Calculations on an O atom (bonded to 1 In and 3 Zn; 3.73 Å from the defect) at interstitial H (charge -1; as a hydroxyl; nearest metals Zn at 2.3 Å, Zn at 2.5 Å, In at 2.7 Å, In at 2.9 Å and In at 2.9 Å) in amorphous In-Zn oxide (In:Zn = 2:1) with DFT (r2SCAN) (remark: not checked against measurements; a learned potential made the glass; it may ionize in a larger cell; metals trap two of the electrons, and in HSE06 such forms are almost never as stable as charge +1; includes a lasting rearrangement of the glass; without the cell's charged background, about 0.2 eV higher per unit of positive charge; with the core hole its sign may differ) yield an initial-state contribution to the O 1s binding energy shift from the average over O atoms in the defect-free film of 0.02 eV and a ΔEB(O 1s, initial state) with respect to the same site in the defect-free cell of 0.25 eV.
Calculations on an O atom (bonded to 2 Ga and 1 Zn; to 2 Ga and 2 Zn without the defect; 1.96 Å from the defect) at interstitial H (charge +1; as a hydroxyl; nearest metals Ga at 2.4 Å, Zn at 2.5 Å, In at 2.5 Å, Zn at 2.7 Å and In at 2.7 Å) in amorphous 4:2:3 indium-gallium-zinc oxide with DFT (r2SCAN) (remark: not checked against measurements; a learned potential made the glass; without the cell's charged background, about 0.2 eV higher per unit of positive charge; with the core hole its sign may differ) yield an initial-state contribution to the O 1s binding energy shift from the average over O atoms in the defect-free film of 0.25 eV and a ΔEB(O 1s, initial state) with respect to the same site in the defect-free cell of 0.05 eV.
Calculations on an O atom (bonded to 3 In and 1 Zn; 3.53 Å from the defect) at interstitial H (charge -1; as H on metal; nearest metals Zn at 1.7 Å, In at 1.9 Å, Zn at 2.7 Å, In at 2.9 Å and Ga at 3.3 Å) in amorphous InGaZnO4 with DFT (r2SCAN) (remark: not checked against measurements; a learned potential made the glass; usually not the lowest form at this charge; includes a lasting rearrangement of the glass; without the cell's charged background, about 0.2 eV higher per unit of positive charge; with the core hole its sign may differ) yield an initial-state contribution to the O 1s binding energy shift from the average over O atoms in the defect-free film of -0.05 eV and a ΔEB(O 1s, initial state) with respect to the same site in the defect-free cell of -0.05 eV.
Calculations on an O atom (bonded to 3 Ga; 2.69 Å from the defect) at an O vacancy holding one H (charge -1; as H on metal; the missing O was bonded to 3 Ga; nearest metals Ga at 1.3 Å, Ga at 1.8 Å, Ga at 2.5 Å, Ga at 3.0 Å and Ga at 3.1 Å) in Ga2O3 in the amorphous state with DFT (r2SCAN) (remark: not checked against measurements; a learned potential made the glass; metals trap two of the electrons, and in HSE06 such forms are almost never as stable as charge +1; without the cell's charged background, about 0.2 eV higher per unit of positive charge; with the core hole its sign may differ) yield an initial-state contribution to the O 1s binding energy shift from the average over O atoms in the defect-free film of 0.60 eV and a ΔEB(O 1s, initial state) with respect to the same site in the defect-free cell of 0.34 eV.
Calculations on an O atom (bonded to 4 Zn; 3.94 Å from the defect) at an O vacancy holding one H (charge -1; as H on metal; the missing O was bonded to 2 Ga and 1 Zn; nearest metals Zn at 1.6 Å, Ga at 1.8 Å, Zn at 3.0 Å, Ga at 3.2 Å and Zn at 3.3 Å) in gallium zinc oxide (amorphous, 1 Ga per 2 Zn) with DFT (r2SCAN) (remark: not checked against measurements; a learned potential made the glass; metals trap two of the electrons, and in HSE06 such forms are almost never as stable as charge +1; without the cell's charged background, about 0.2 eV higher per unit of positive charge; with the core hole its sign may differ) yield an initial-state contribution to the O 1s binding energy shift from the average over O atoms in the defect-free film of 0.13 eV and a ΔEB(O 1s, initial state) with respect to the same site in the defect-free cell of -0.06 eV.
Calculations on an O atom (bonded to 4 Zn; 3.73 Å from the defect) at interstitial H (charge +1; as a hydroxyl; nearest metals Zn at 2.4 Å, Zn at 2.5 Å, Zn at 2.5 Å, Zn at 2.6 Å and Zn at 2.7 Å) in indium zinc oxide (amorphous, 1 In per 5 Zn) with DFT (r2SCAN) (remark: not checked against measurements; a learned potential made the glass; includes a lasting rearrangement of the glass; without the cell's charged background, about 0.2 eV higher per unit of positive charge; with the core hole its sign may differ) yield an initial-state contribution to the O 1s binding energy shift from the average over O atoms in the defect-free film of -0.08 eV and a ΔEB(O 1s, initial state) with respect to the same site in the defect-free cell of 0.03 eV.
With PBEsol on HSE06 geometries, we obtain for the model's only O atom bonded to one H and one Si in the amorphous SiO2 in a stack of SiO2/Si(001) interface at a compressive biaxial strain of 1.5% (remark: atoms' shifts narrowly missed their lab check; one small model of the interface) an oxygen 1s core-level binding-energy shift (initial state) from the average over the amorphous SiO2 interior of -0.51 eV.
With DFT (r2SCAN), we obtain for an O atom (neighbours In at 2.11 Å (which has 5 O), In at 2.11 Å (5 O), In at 2.15 Å (5 O), In at 2.30 Å (5 O)) in In2O3 in the amorphous state (quenched structure 3, no defects) (remark: not checked against measurements; a learned potential made the glass) an initial-state contribution to the O 1s binding energy shift from the average over O atoms in the defect-free film of 0.70 eV.
Calculations on an O atom (bonded to 2 Ga and 1 Zn; 3.10 Å from the defect) at an O vacancy holding two H (charge +2; as one H on metal and a hydroxyl; the missing O was bonded to 3 Ga; nearest metals Ga at 1.6 Å, Ga at 2.0 Å, Ga at 2.7 Å, Ga at 3.4 Å and Ga at 3.4 Å) in amorphous Ga-Zn oxide (Ga:Zn = 2:1) with DFT (r2SCAN) (remark: not checked against measurements; a learned potential made the glass; includes a lasting rearrangement of the glass; without the cell's charged background, about 0.2 eV higher per unit of positive charge; with the core hole its sign may differ) yield an initial-state contribution to the O 1s binding energy shift from the average over O atoms in the defect-free film of 0.24 eV and a ΔEB(O 1s, initial state) with respect to the same site in the defect-free cell of -0.12 eV.
Calculations on an O atom (bonded to 1 In and 3 Zn; 2.86 Å from the defect) at interstitial H (charge +1; as a hydroxyl; nearest metals Zn at 2.4 Å, Zn at 2.6 Å, Zn at 2.6 Å, Zn at 2.6 Å and Zn at 2.7 Å) in indium zinc oxide (amorphous, 1 In per 2 Zn) with DFT (r2SCAN) (remark: not checked against measurements; a learned potential made the glass; the structure isn't a minimum in HSE06; without the cell's charged background, about 0.2 eV higher per unit of positive charge; with the core hole its sign may differ) yield an initial-state contribution to the O 1s binding energy shift from the average over O atoms in the defect-free film of 0.53 eV and a ΔEB(O 1s, initial state) with respect to the same site in the defect-free cell of 0.21 eV.
Calculations on an O atom (bonded to 1 In, 1 Ga and 1 Zn; 2.72 Å from the defect) at an O vacancy holding two H (charge +2; as one H on metal and a hydroxyl; the missing O was bonded to 2 In, 1 Ga and 1 Zn; nearest metals Zn at 1.9 Å, In at 2.2 Å, Ga at 2.4 Å, In at 2.6 Å and Zn at 3.2 Å) in amorphous In-Ga-Zn oxide (In:Ga:Zn = 2:1:2) with DFT (r2SCAN) (remark: not checked against measurements; a learned potential made the glass; without the cell's charged background, about 0.2 eV higher per unit of positive charge; with the core hole its sign may differ) yield an initial-state contribution to the O 1s binding energy shift from the average over O atoms in the defect-free film of 0.13 eV and a ΔEB(O 1s, initial state) with respect to the same site in the defect-free cell of 0.47 eV.
With DFT (r2SCAN), we obtain for an O atom (bonded to 3 In and 1 Zn; 2.61 Å from the defect) at an O vacancy holding two H (charge 0; as two H on metals; the missing O was bonded to 3 In; nearest metals In at 2.0 Å, In at 2.1 Å, In at 2.3 Å, In at 2.8 Å and In at 3.3 Å) in indium zinc oxide (amorphous, 5 In per 1 Zn) (remark: not checked against measurements; a learned potential made the glass; with the core hole its sign may differ) an initial-state contribution to the O 1s binding energy shift from the average over O atoms in the defect-free film of 0.17 eV and a ΔEB(O 1s, initial state) with respect to the same site in the defect-free cell of 0.02 eV.
With DFT (r2SCAN), we obtain for an O atom (bonded to 2 In, 1 Ga and 1 Zn; 2.96 Å from the defect) at interstitial H (charge -1; as H on metal; nearest metals Zn at 1.7 Å, Zn at 1.7 Å, Zn at 2.4 Å, Zn at 3.1 Å and In at 3.1 Å) in amorphous 1:3:2 indium-gallium-zinc oxide (remark: not checked against measurements; a learned potential made the glass; usually not the lowest form at this charge; without the cell's charged background, about 0.2 eV higher per unit of positive charge; with the core hole its sign may differ) an initial-state contribution to the O 1s binding energy shift from the average over O atoms in the defect-free film of 0.10 eV and a ΔEB(O 1s, initial state) with respect to the same site in the defect-free cell of -0.03 eV.
Calculations on an O atom (bonded to 2 In and 1 Ga; 3.18 Å from the defect) at an O vacancy (charge +2; the missing O was bonded to 1 In, 1 Ga and 2 Zn; nearest metals Zn at 2.0 Å, Zn at 2.3 Å, In at 2.6 Å, Ga at 2.9 Å and Ga at 3.2 Å) in amorphous In-Ga-Zn oxide (In:Ga:Zn = 5:1:3) with DFT (r2SCAN) (remark: not checked against measurements; a learned potential made the glass; includes a lasting rearrangement of the glass; without the cell's charged background, about 0.2 eV higher per unit of positive charge; with the core hole its sign may differ) yield an initial-state contribution to the O 1s binding energy shift from the average over O atoms in the defect-free film of -0.54 eV and a ΔEB(O 1s, initial state) with respect to the same site in the defect-free cell of -0.30 eV.
Calculations on an O atom (neighbours Ga at 1.90 Å (which has 5 O), In at 2.05 Å (4 O), In at 2.20 Å (5 O), In at 2.38 Å (7 O); 2.59 Å from the defect) at an O vacancy holding one H (charge +1; as H on metal; the missing O was bonded to 3 In and 1 Zn; nearest metals Zn at 1.9 Å, In at 2.2 Å, In at 2.4 Å, In at 2.6 Å and In at 3.5 Å) in amorphous In-Ga-Zn oxide (In:Ga:Zn = 2:1:1) with DFT (r2SCAN) (remark: not checked against measurements; a learned potential made the glass; without the cell's charged background, about 0.2 eV higher per unit of positive charge; with the core hole its sign may differ) yield an initial-state contribution to the O 1s binding energy shift from the average over O atoms in the defect-free film of 0.12 eV and a ΔEB(O 1s, initial state) with respect to the same site in the defect-free cell of 0.31 eV.
Calculations on an O atom (bonded to 2 Ga and 1 Zn; 2.65 Å from the defect) at interstitial H (charge -1; as H on metal; nearest metals Zn at 1.7 Å, Ga at 1.7 Å, Ga at 3.1 Å, Ga at 3.4 Å and Zn at 3.5 Å) in amorphous In-Ga-Zn oxide (In:Ga:Zn = 2:2:1) with DFT (r2SCAN) (remark: not checked against measurements; a learned potential made the glass; usually not the lowest form at this charge; without the cell's charged background, about 0.2 eV higher per unit of positive charge; with the core hole its sign may differ) yield an initial-state contribution to the O 1s binding energy shift from the average over O atoms in the defect-free film of 0.10 eV and a ΔEB(O 1s, initial state) with respect to the same site in the defect-free cell of -0.12 eV.
With DFT (r2SCAN), we obtain for an O atom (bonded to 4 Ga; 3.83 Å from the defect) at an O vacancy (charge 0; the missing O was bonded to 2 In and 2 Ga; nearest metals In at 2.0 Å, In at 2.0 Å, Ga at 2.1 Å, Ga at 2.5 Å and Ga at 3.1 Å) in indium gallium oxide (amorphous, 1 In per 5 Ga) (remark: not checked against measurements; a learned potential made the glass; with the core hole its sign may differ) an initial-state contribution to the O 1s binding energy shift from the average over O atoms in the defect-free film of 0.10 eV and a ΔEB(O 1s, initial state) with respect to the same site in the defect-free cell of 0.09 eV.
With DFT (r2SCAN), we obtain for an O atom (bonded to 2 In and 1 Ga; 2.98 Å from the defect) at interstitial H (charge +1; as a hydroxyl; nearest metals Zn at 2.5 Å, Zn at 2.5 Å, In at 2.6 Å, Zn at 2.7 Å and In at 2.7 Å) in amorphous 1:1:4 indium-gallium-zinc oxide (remark: not checked against measurements; a learned potential made the glass; includes a lasting rearrangement of the glass; without the cell's charged background, about 0.2 eV higher per unit of positive charge; with the core hole its sign may differ) an initial-state contribution to the O 1s binding energy shift from the average over O atoms in the defect-free film of -0.26 eV and a ΔEB(O 1s, initial state) with respect to the same site in the defect-free cell of 0.00 eV.
With DFT (r2SCAN), we obtain for an O atom (bonded to 1 In and 2 Ga; 2.86 Å from the defect) at interstitial H (charge +1; as a hydroxyl; nearest metals Ga at 2.5 Å, In at 2.6 Å, In at 2.6 Å, In at 2.9 Å and In at 2.9 Å) in amorphous In-Ga oxide (In:Ga = 1:2) (remark: not checked against measurements; a learned potential made the glass; includes a lasting rearrangement of the glass; without the cell's charged background, about 0.2 eV higher per unit of positive charge; with the core hole its sign may differ) an initial-state contribution to the O 1s binding energy shift from the average over O atoms in the defect-free film of 0.12 eV and a ΔEB(O 1s, initial state) with respect to the same site in the defect-free cell of -0.03 eV.
With DFT (r2SCAN), we obtain for an O atom (bonded to 2 In and 1 Zn; to 2 In and 2 Zn without the defect; 3.29 Å from the defect) at an O vacancy (charge +2; the missing O was bonded to 2 In and 1 Ga; nearest metals Ga at 2.4 Å, In at 2.6 Å, Ga at 3.2 Å, In at 3.3 Å and Zn at 3.4 Å) in amorphous 3:1:2 indium-gallium-zinc oxide (remark: not checked against measurements; a learned potential made the glass; without the cell's charged background, about 0.2 eV higher per unit of positive charge; with the core hole its sign may differ) an initial-state contribution to the O 1s binding energy shift from the average over O atoms in the defect-free film of -0.15 eV and a ΔEB(O 1s, initial state) with respect to the same site in the defect-free cell of -0.14 eV.
With DFT (r2SCAN), we obtain for an O atom (bonded to 4 Zn; 3.34 Å from the defect) at an O vacancy holding one H (charge +1; as H on metal; the missing O was bonded to 4 Zn; nearest metals Zn at 1.8 Å, Zn at 1.9 Å, Zn at 1.9 Å, Zn at 2.7 Å and Ga at 3.8 Å) in gallium zinc oxide (amorphous, 1 Ga per 5 Zn) (remark: not checked against measurements; a learned potential made the glass; without the cell's charged background, about 0.2 eV higher per unit of positive charge; with the core hole its sign may differ) an initial-state contribution to the O 1s binding energy shift from the average over O atoms in the defect-free film of 0.52 eV and a ΔEB(O 1s, initial state) with respect to the same site in the defect-free cell of 0.12 eV.
Calculations on an O atom (bonded to 1 In, 1 Ga and 2 Zn; 2.95 Å from the defect) at interstitial H (charge +1; as a hydroxyl; nearest metals Zn at 2.5 Å, Zn at 2.6 Å, In at 2.7 Å, In at 3.0 Å and Zn at 3.3 Å) in amorphous 5:1:6 indium-gallium-zinc oxide with DFT (r2SCAN) (remark: not checked against measurements; a learned potential made the glass; without the cell's charged background, about 0.2 eV higher per unit of positive charge; with the core hole its sign may differ) yield an initial-state contribution to the O 1s binding energy shift from the average over O atoms in the defect-free film of 0.18 eV and a ΔEB(O 1s, initial state) with respect to the same site in the defect-free cell of -0.01 eV.
Calculations on an O atom (bonded to 1 In and 3 Ga; 2.46 Å from the defect) at an O vacancy (charge 0; the missing O was bonded to 1 In and 2 Ga; nearest metals Ga at 1.5 Å, Ga at 1.6 Å, In at 2.3 Å, In at 3.5 Å and Ga at 3.6 Å) in indium gallium oxide (amorphous, 1 In per 1 Ga) with DFT (r2SCAN) (remark: not checked against measurements; a learned potential made the glass; includes a lasting rearrangement of the glass; with the core hole its sign may differ) yield an initial-state contribution to the O 1s binding energy shift from the average over O atoms in the defect-free film of 0.22 eV and a ΔEB(O 1s, initial state) with respect to the same site in the defect-free cell of -0.06 eV.
Calculations on an O atom (bonded to 2 In and 1 Ga; 2.81 Å from the defect) at an O vacancy (charge 0; the missing O was bonded to 2 In and 2 Ga; nearest metals Ga at 1.5 Å, Ga at 1.7 Å, In at 2.3 Å, In at 2.4 Å and Ga at 3.4 Å) in amorphous 4:1:1 indium-gallium-zinc oxide with DFT (r2SCAN) (remark: not checked against measurements; a learned potential made the glass; the structure isn't a minimum in HSE06; with the core hole its sign may differ) yield an initial-state contribution to the O 1s binding energy shift from the average over O atoms in the defect-free film of 0.24 eV and a ΔEB(O 1s, initial state) with respect to the same site in the defect-free cell of -0.02 eV.